First-principles data

crystal & symmetry & method & maximum atom-resolved spin moment [μB] \\
\hline
trigonal ZnCoSr2O2S2 & No. 156 & LDA+U & 2.488 \\